{"formula": "V5MnO12(1 0 0) slab", "sg": "C2, #5", "case": "top layer 3 O, then O, 2 V and 2 O", "xc": "DFT (r2SCAN)", "m_loc of the uppermost V sites [μB]": 0.08, "m_loc of the uppermost Mn sites [μB]": 4.00}
{"formula": "2H-TaS2", "sg": "P63/mmc, #194", "case": "dilute carbon-for-sulfur substitution", "xc": "r²SCAN+rVV10", "remark": "with a chemical potential of -0.52 eV for the replaced atom", "impurity solution energy relative to its pure element [eV]": 2.34}
{"formula": "Ca2MgRh4Ge3", "sg": "P-4m2", "case": "(101) surface, ending in half a plane of Ca over RhGe", "xc": "DFT (r2SCAN)", "work function Φ [eV]": 3.38}
{"formula": "antifluorite Rb2S(1 1 1) slab", "sg": "Fm-3m, #225", "case": "top layer Rb, then S, from the bulk band edges", "xc": "hybrid DFT (HSE06)", "ionisation energy [eV]": 3.42}
{"formula": "MgAl2S4", "sg": "Pnma", "case": "Al on S's site, site 4c at 0.07 0.25 0.77", "xc": "hybrid DFT (HSE06)", "remark": "further charges may be stable", "ε(2+/3+) − Ev [eV]": 1.93, "Ec − ε(2+/3+) [eV]": 2.13, "ε(+/2+) − Ev [eV]": 1.97, "Ec − ε(+/2+) [eV]": 2.09, "ε(0/+) − Ev [eV]": 2.81, "Ec − ε(0/+) [eV]": 1.25}
{"formula": "Cd4Te3Se", "sg": "Pmm2, #25", "case": "nitrogen-for-tellurium substitution, on the 2g position, fractional coordinates 0, 0.26, 0.76", "xc": "hybrid DFT (HSE06)", "ε(-/0) − Ev [eV]": 0.04, "Ec − ε(-/0) [eV]": 1.35}
{"formula": "CuIrSiS4", "sg": "Imma", "case": "(101) surface, ending in Cu over 3 S, from the bulk band edges", "xc": "hybrid DFT (HSE06)", "ionisation energy [eV]": 6.57}
{"formula": "PtSe0.743S1.257", "sg": "P-3m1", "case": "random alloy", "xc": "hybrid DFT (HSE06)", "calculated band gap Eg [eV]": 0.82}